Computed values

PtF2/Pt(111) was studied in rev-vdW-DF2, where its shortest bond from adsorbate Pt to surface Pt equals 2.61 Å, its nearest surface Pt distance from adsorbate F equals 2.27 Å and its length of the longest Pt-F bond within the adsorbed species equals 1.98 Å.